Simulation summary

When AgCu2 (I4/mcm) is calculated with DFT-PBEsol, the out-of-plane (c-axis) ρλ product is 10.99 10⁻¹⁶ Ω m².

We ran DFT-PBEsol on La4AuGa (P4/mmm) and found that its out-of-plane (c-axis) ρλ product is 18.22 10⁻¹⁶ Ω m².

When MgLuPt2Al2 (P-3m1) (using the MgLaPt2Al2 cell parameters) is calculated with DFT-r2SCAN, the out-of-plane (c-axis) ρλ product is 16.07 10⁻¹⁶ Ω m².

When LaY2Sn (P4/mmm) is calculated with DFT-PBEsol, the out-of-plane (c-axis) ρλ product is 22.17 10⁻¹⁶ Ω m².

We ran DFT-PBEsol on Sc3S2 (R-3m) (+2.4% axial strain in the [0001] direction) and found that its out-of-plane (c-axis) ρλ product is 15.29 10⁻¹⁶ Ω m², its energy relative to the unstrained structure is 3.881 meV per atom and its uniaxial stress σ (positive in tension) is 2.772 GPa.

We ran DFT-r2SCAN on Nb2Ag (I4/mmm) and found that its out-of-plane (c-axis) ρλ product is 14.25 10⁻¹⁶ Ω m².

We ran DFT-PBEsol on CaInAlGe2 (P3m1) and found that its out-of-plane (c-axis) ρλ product is 86.26 10⁻¹⁶ Ω m², its Poisson's ratio (Voigt–Reuss–Hill average) is 0.257, its longitudinal sound velocity vl (polycrystalline) is 4.521 km s⁻¹, its transverse sound velocity vt of the polycrystalline aggregate is 2.584 km s⁻¹ and its elastic Debye temperature θD is 301.4 K.

When Ag5Al (P-62m) is calculated with DFT-PBEsol, the out-of-plane (c-axis) ρλ product is 8.674 10⁻¹⁶ Ω m².

We ran DFT-r2SCAN on Mo4VRu (P4/mmm) and found that its out-of-plane (c-axis) ρλ product is 15.66 10⁻¹⁶ Ω m².

We ran DFT-PBEsol on Ta2TiWC2 (P3m1) and found that its out-of-plane (c-axis) ρλ product is 71.50 10⁻¹⁶ Ω m².

When Pd2AuAl3 (P4/mmm) (using the Pd2NiAl3 cell parameters) is calculated with DFT-r2SCAN, the out-of-plane (c-axis) ρλ product is 10.13 10⁻¹⁶ Ω m².

When YAgZn (P-6m2) (using the YAgAl cell parameters) is calculated with DFT-PBEsol, the out-of-plane (c-axis) ρλ product is 10.80 10⁻¹⁶ Ω m².

We ran DFT-r2SCAN on LaAuSi (I-4m2) (remark: doubtful) and found that its out-of-plane (c-axis) ρλ product is 50.30 10⁻¹⁶ Ω m².

When Ba2Zn2SiAl (P-6m2) is calculated with DFT-PBEsol (remark: doubtful: two programs disagree under PBEsol), the out-of-plane (c-axis) ρλ product is 258.0 10⁻¹⁶ Ω m².

We ran DFT-r2SCAN on SrLaCu2As2 (P-3m1) (on the lattice of SrLaPt2As2) and found that its out-of-plane (c-axis) ρλ product is 167.9 10⁻¹⁶ Ω m².

We ran DFT-r2SCAN on LaSi2Al2 (I4/mmm) and found that its out-of-plane (c-axis) ρλ product is 8.428 10⁻¹⁶ Ω m².

When W3Rh2Pt (P3m1) is calculated with DFT-PBEsol, the out-of-plane (c-axis) ρλ product is 17.01 10⁻¹⁶ Ω m².

We ran DFT-r2SCAN on WAgGa2 (P4/mmm) and found that its out-of-plane (c-axis) ρλ product is 13.11 10⁻¹⁶ Ω m².

When CaLaCu2As2 (P-3m1) is calculated with DFT-PBEsol, the out-of-plane (c-axis) ρλ product is 81.06 10⁻¹⁶ Ω m², the Poisson's ratio (Voigt–Reuss–Hill average) is 0.239, the longitudinal sound velocity vl (polycrystalline) is 4.858 km s⁻¹, the transverse sound velocity vt of the polycrystalline aggregate is 2.845 km s⁻¹ and the elastic Debye temperature θD is 345.6 K.

We ran DFT-PBEsol on AgSn2 (P6_3/mmc) and found that its out-of-plane (c-axis) ρλ product is 8.973 10⁻¹⁶ Ω m².

When LaRu2Al2B (P4/mmm) is calculated with DFT-r2SCAN, the out-of-plane (c-axis) ρλ product is 18.89 10⁻¹⁶ Ω m².

When ordered Hf0.5Ti1.5Zn (P4mm) is calculated with DFT-r2SCAN, the out-of-plane (c-axis) ρλ product is 17.86 10⁻¹⁶ Ω m².

When Ta2Mo2CN (P-3m1) is calculated with DFT-r2SCAN, the out-of-plane (c-axis) ρλ product is 12.61 10⁻¹⁶ Ω m².

When Ca2Cu3Sb (R-3m) is calculated with DFT-r2SCAN, the out-of-plane (c-axis) ρλ product is 10.79 10⁻¹⁶ Ω m².